DFT results

- dried a-SiO2 with strained, exposed Si sites and 1.4 free OH/nm², reaction O-H* + Hf(MeCp)2Me(OMe) → O-Hf(MeCp)2Me* + MeOH (Hf(MeCp)2Me(OMe) = methoxo(methyl)bis(methylcyclopentadienyl)hafnium), 1.45 nm² cell: r2SCAN+rVV10 (remark: one patch of a glass that a learned potential made; the slab has a lower form) bond distance of the new Hf-O bond in the final state 1.99 Å
- O-terminated TiN(111) with 1 ML O on the sites of the next N layer and H on 1/3 of the O atoms, reaction O-H* + Hf(MeCp)2Me(OMe) → O-Hf(MeCp)2Me* + MeOH (Hf(MeCp)2Me(OMe) = methoxo(methyl)bis(methylcyclopentadienyl)hafnium), 1.62 nm² cell: r2SCAN+rVV10 bond distance of the new Hf-O bond in the final state 2.43 Å